Formula  Space group  Theory  ⟨d⟩ from the Pb site to its 6 NNs [Å]
monoclinic Ba2SrPbTe4  P2/m  DFT (r2SCAN)  3.345